Calculated properties

When Ga2GeS (I-42d, #122) is calculated with Boltzmann equation in r2SCAN, the share of the lattice thermal conductivity that is tunnelling between modes at 300 K by the Boltzmann equation in r2SCAN is 2.13 %, the ratio of the best direction's lattice thermal conductivity to the worst's at 300 K by the Boltzmann equation in r2SCAN is 1.01, the lattice thermal conductivity in its worst direction at 300 K by the Boltzmann equation in r2SCAN is 9.34 W/(m K), the mean width of the phonons, as a share of their frequency, at 300 K by the Boltzmann equation in r2SCAN is 1.60 % and the mean lattice thermal conductivity in r2SCAN at 300 K is 9.36 W/(m K).
We ran Boltzmann equation in r2SCAN+rVV10 on LiLuTeS (P3m1, #156) and found that its share of the lattice thermal conductivity that is tunnelling between modes at 300 K by the Boltzmann equation in r2SCAN is 0.45 %, its ratio of the best direction's lattice thermal conductivity to the worst's at 300 K by the Boltzmann equation in r2SCAN is 3.04, its lattice thermal conductivity in its worst direction at 300 K by the Boltzmann equation in r2SCAN is 4.09 W/(m K), its mean width of the phonons, as a share of their frequency, at 300 K by the Boltzmann equation in r2SCAN is 1.12 % and its mean lattice thermal conductivity in r2SCAN with dispersion forces at 300 K is 9.65 W/(m K).